Computed values

With PBEsol, we obtain for SnCd4S2Te3 (R3m) a V/N of 31.4 Å^3/atom.
With MACE-MPA-0 (machine-learned potential), we obtain for O₄SiZn₂ (No. 121) (+1% uniaxial strain along [001]) an E_strain of 0.217 meV/atom and a σ (uniaxial, tension positive) of 0.550 GPa.